Simulation summary

Crystal & System & Functional & Remark & Result \\
\hline
clean W(100) surface & one impact of a neutral 15 eV He atom, incidence along the surface normal, impact parameter 1.19 Å with respect to first-layer W and 1.11 Å with respect to W at 1.5 Å depth, surface temperature 0 K, depth counted downward from the top host atom & r²SCAN molecular dynamics & one trajectory, not a mean & kinetic energy of the slab (at 16.6 fs) 0.21 eV; kinetic energy of the slab (at 20.6 fs) 0.64 eV; kinetic energy of the slab (at 23.9 fs) 0.92 eV; kinetic energy of the slab (at 24.5 fs) 1.03 eV; kinetic energy of the slab (at 33 fs) 1.26 eV; kinetic energy of the slab (at 40.7 fs) 1.06 eV \\
clean Pt(111) surface & one impact of a neutral 14.3 eV Xe atom, incident angle 45° (0° = normal), undeflected path 0.92 Å from one Pt and 1.05 Å from a second, both in the top layer, sample at 0 K, depths referenced to the topmost host atom, negative outward & r²SCAN molecular dynamics & one trajectory, not a mean & kinetic energy of the slab (at 1.3 fs) 0.00 eV; kinetic energy of the slab (at 16.5 fs) 0.00 eV; kinetic energy of the slab (at 30.6 fs) 0.00 eV; kinetic energy of the slab (at 44.8 fs) 0.00 eV; kinetic energy of the slab (at 59 fs) 0.00 eV; kinetic energy of the slab (at 73.6 fs) 0.06 eV \\
fluorinated monoclinic HfO2(-111), with 18.3 F per nm² & one impact of a neutral 25 eV F atom, incident along the normal, on a line that passes 1.14 Å from F 1.0 Å above the top and 1.30 Å from Hf 0.5 Å below the top, slab at 0 K, depths below the host's highest atom, negative above it & r²SCAN molecular dynamics & one trajectory, not a mean & kinetic energy of the slab (at 0.6 fs) 0.00 eV; kinetic energy of the slab (at 4.5 fs) 0.00 eV; kinetic energy of the slab (at 8.5 fs) 0.00 eV; kinetic energy of the slab (at 12.6 fs) 0.45 eV; kinetic energy of the slab (at 17 fs) 3.41 eV; kinetic energy of the slab (at 21.6 fs) 4.22 eV \\